Computed values

When V(O)^{0} (5-fold site) in Sr6NbO8 [Fm-3m, cubic] (vs. pure elements, 30 atoms/cell) is calculated with PBEsol, the formation enthalpy is 6.26 eV.